Calculated properties

## tetragonal yttrium bismuth telluride (Y₄Bi₃Te) (space group I4/mmm)
r2SCAN+rVV10 results
total DOS at the Fermi energy calculated with SOC: 0.27 per eV per atom

## hexagonal Ta₃AsSe₃ (space group P6₃/m)
r2SCAN results
V/N: 21.4 Å3/atom